First-principles data

Task: estimate the LDA result for the neutral O interstitial (O_{i}) in C2 Si1 Ti1 (R3m) (28 atoms per supercell).
Answer: calculated maximum bandgap in the neighbourhood of the Fermi energy 1.072 eV and calculated E_gap (HOMO-LUMO) 1.072 eV

Q: What does EAM (force field) give for Ag1 Co1 Cu1 (P2_1/m)?
A: The shear modulus (VRH average) is 38.83 GPa and the polycrystalline Young's modulus (Hill) is 106.2 GPa.

Task: estimate the PW91 result for an Ir1 Sc1 Si3(100) slab (I4mm) (film 4.1 angstroms in thickness).
Answer: N(E) within ~0.2 eV of EF 0.585 states/eV per atom

Task: estimate the PBEsol result for the (001) surface of Sb2O3 (Pccn) (5.4 Å film).
Answer: ionization energy 6.06 eV